## K2PbSnTe4 (I-42m)
r²SCAN results
mean atomic volume: 36.9 A^3/atom

## Mn2VO4 (I41/amd)
r²SCAN+U results
mean atomic volume: 11.3 A^3/atom

## Mn4Ni3Cu3Si2 (C2/m)
r²SCAN results
mean atomic volume: 12.3 A^3/atom

## CaYRu2B4 (Pmn21)
r²SCAN results
mean atomic volume: 12.4 A^3/atom